First-principles data

## WOF3 (Cmcm)
optPBE-vdW results
formation energy from the elements: -2.60 eV atom⁻¹

## Ba3La (P-6m2)
DFT-PBEsol results
formation energy from the elements: 0.11 eV atom⁻¹

## KCdI2Br (P4/mmm)
rSCAN results
formation energy from the elements: -1.24 eV atom⁻¹

## Ti3VC2As2 (P3m1)
MS1 results
remark: doubtful: it includes the strain energy of another functional's geometry
formation energy from the elements: -0.86 eV atom⁻¹

## CsNaSe (P4_2/mmc)
PET-OMat-S (machine-learned potential) results
formation energy from the elements: -0.90 eV atom⁻¹

## WNbSiGe (Pmm2)
PET-OMAD-S (machine-learned potential) results
formation energy from the elements: -0.19 eV atom⁻¹

## Ca4PbTeSe4 (I4/m)
PET-OMAD-S (machine-learned potential) results
formation energy from the elements: -1.65 eV atom⁻¹

## CaHf2Pt2 (I4/mmm)
PET-OMat-S (machine-learned potential) results
formation energy from the elements: -0.88 eV atom⁻¹

## HfPS (P4/nmm)
optB86b-vdW results
formation energy from the elements: -1.32 eV atom⁻¹

## FeRhCoSi (F-43m)
OFR2 results
formation energy from the elements: -0.35 eV atom⁻¹

## ordered Sr0.5Ca0.5O (P4/mmm), periodic 3/3 multilayer
PBEsol+D3(BJ) results
remark: doubtful: it includes the strain energy of another functional's geometry
formation energy from the elements: -3.01 eV atom⁻¹

## SnGe4S2Se3 (R3m)
hybrid DFT (HSE06) results
formation energy from the elements: -0.20 eV atom⁻¹

## ZrMn2B4 (Imm2)
MACE-MPA-0 (machine-learned potential) results
remark: doubtful: it relaxed to a cell whose proportions differ from the given one's by over 8%
formation energy from the elements: -0.51 eV atom⁻¹

## LiAgSO4 (I-4)
MACE-MPA-0 (machine-learned potential) results
formation energy from the elements: -1.54 eV atom⁻¹

## Ag4CaSb2 (R-3m)
DFT-PBEsol results
formation energy from the elements: -0.29 eV atom⁻¹

## In4PBiSb2 (R3m)
rSCAN results
remark: doubtful: it includes the strain energy of another functional's geometry
formation energy from the elements: -0.17 eV atom⁻¹

## Cd2HgZnS4 (R3m)
hybrid DFT (HSE06) results
formation energy from the elements: -0.67 eV atom⁻¹

## PtRhB2 (I-4m2)
hybrid DFT (HSE06) results
formation energy from the elements: -0.14 eV atom⁻¹

## BaSrPtCl (P21/m)
hybrid DFT (HSE06) results
formation energy from the elements: -1.47 eV atom⁻¹

## Hf8Co2MgAg (I4/mmm)
DFT-PBEsol results
formation energy from the elements: -0.15 eV atom⁻¹

## HfNbN (Cmmm)
hybrid DFT (HSE06) results
formation energy from the elements: -1.10 eV atom⁻¹

## Li2In2S3Se (C2)
DFT (r2SCAN) results
formation energy from the elements: -1.12 eV atom⁻¹

## Ru2Ag (P-6m2)
rSCAN results
remark: doubtful: it includes the strain energy of another functional's geometry
formation energy from the elements: 0.31 eV atom⁻¹

## RhZnCu4 (F-43m)
DFT-PBEsol results
formation energy from the elements: 0.05 eV atom⁻¹